DFT results

PBE0-D3(BJ)//ωB97X-D3(BJ) run on the gas-phase dissociation Si(vinyl)Cl3 → Si(vinyl)Cl2 + Cl (remark: not checked against measurements) finished: BDE(0 K) = 4.62 eV
r2SCAN-D4//ωB97X-D3(BJ) run on gas-phase dissociation InH2(NHtBu) → InH2 + NHtBu (remark: not checked against measurements) finished: BDE(0 K) = 2.80 eV
B2GP-PLYP-D3(BJ)//ωB97X-D3(BJ) run on the gas-phase dissociation Mo(NtBu)2Br2 → Mo(NtBu)2Br + Br (remark: not checked against measurements; spin-contaminated) finished: BDE(0 K) = 4.06 eV
B2GP-PLYP-D3(BJ)//ωB97X-D3(BJ) run on unimolecular decomposition of CoH2F(g) to CoHF(g) and H(g) (remark: not checked against measurements; a ground state's spin is unsure; a species has a lower, rearranged form) finished: BDE(0 K) = 0.70 eV
ωB97M-V//ωB97X-D3(BJ) run on gas-phase dissociation MoCp(allyl)(CO)2 → MoCp(allyl)(CO) + CO (remark: not checked against measurements; far from the other functionals; a ground state's spin is unsure) finished: BDE(0 K) = 1.89 eV
CCSD(T)//ωB97X-D3(BJ) run on the gas-phase dissociation Te(OH)(OMe) → Te(OH) + OCH3 (remark: not checked against measurements) finished: BDE(0 K) = 2.45 eV
ωB97M-V//ωB97X-D3(BJ) run on unimolecular decomposition of GaF2Cl(g) to GaFCl(g) and F(g) (remark: not checked against measurements) finished: BDE(0 K) = 5.11 eV
r2SCAN-D4//ωB97X-D3(BJ) run on Hf(SH) + SH dissociation channel of the isolated Hf(SH)2 molecule (remark: not checked against measurements) finished: BDE(0 K) = 4.14 eV
PBE0-D3(BJ)//ωB97X-D3(BJ) run on unimolecular decomposition of CFClBrI(g) to CFClI(g) and Br(g) (remark: not checked against measurements) finished: BDE(0 K) = 2.40 eV
B2GP-PLYP-D3(BJ)//ωB97X-D3(BJ) run on gas-phase dissociation InMe2(PH3) → InMe(PH3) + CH3 (remark: not checked against measurements) finished: BDE(0 K) = 1.08 eV
r2SCAN-D4//ωB97X-D3(BJ) run on gas-phase dissociation Mo(CO)5(PMe3) → Mo(CO)4(PMe3) + CO (remark: not checked against measurements) finished: BDE(0 K) = 1.82 eV
B2GP-PLYP-D3(BJ)//ωB97X-D3(BJ) run on the gas-phase dissociation AsH(CF3) → AsH + CF3 (remark: not checked against measurements) finished: BDE(0 K) = 2.44 eV
PBE0-D3(BJ)//ωB97X-D3(BJ) run on VO + NH2 dissociation channel of the isolated VO(NH2) molecule (remark: not checked against measurements) finished: BDE(0 K) = 3.16 eV
r2SCAN-D4//ωB97X-D3(BJ) run on Ru(CO)2 + C2H4 dissociation channel of the isolated Ru(C2H4)(CO)2 molecule (remark: not checked against measurements) finished: BDE(0 K) = 1.74 eV
ωB97M-V//ωB97X-D3(BJ) run on the gas-phase dissociation Te(OH)(OiPr) → Te(OH) + OiPr (remark: not checked against measurements) finished: BDE(0 K) = 2.40 eV
B2GP-PLYP-D3(BJ)//ωB97X-D3(BJ) run on gas-phase dissociation WCp(CO)(NO) → WCp(CO) + NO (remark: not checked against measurements; a ground state's spin is unsure) finished: BDE(0 K) = 4.70 eV